r²SCAN+rVV10//rev-vdW-DF2 gives the loss of one H atom from adsorbed CH3C(O)CC(CH3)O to the Mo(110) surface, leaving CH3C(O)CC(CH2)O* and H* (remark: not checked against measurements) a reaction energy relative to isolated adsorbed species, without coadsorbate interactions of -0.31 eV.

optB88-vdW//rev-vdW-DF2 gives the reaction Ru(EtCp)(dmpd)* + O* → Ru(CH3C(CH2)CC(CH2)CH3)(EtCp)* + OH* on Ru(10-11) (dmpd: 2,4-dimethylpentadienyl) (remark: this method puts whole depositions too far uphill) a reaction energy relative to isolated adsorbed species, without coadsorbate interactions of -2.32 eV.

optB88-vdW//r²SCAN+rVV10 predicts that the reaction O-H* + Ru(chd)(CO)3 → O-Ru(CO)3(chd·H)* (Ru(chd)(CO)3 = tricarbonyl(1,3-cyclohexadiene)ruthenium) at a full inhibitor layer of acetic acid (bound by AcOH + OH* → C2H3O2* + H2O; 0.7 per nm²) on methylated amorphous SiO2 with 2.8 × 10¹⁴ Si-CH3/cm² and 1.4 × 10¹⁴ OH/cm² (SiOCH model) (1.45 nm² cell) (remark: not checked against measurements; one patch of a glass that a learned potential made; the slab may have a lower form) has an adsorbed-product state energy with respect to the isolated reactants of 1.63 eV.

r²SCAN+rVV10//rev-vdW-DF2 predicts that the reaction Hhfac* → hfac* + H* on Ir(211) (Hhfac: hexafluoroacetylacetone (enol), hfac: hexafluoroacetylacetonate) (remark: not checked against measurements) has a reaction energy relative to isolated adsorbed species, without coadsorbate interactions of -0.41 eV.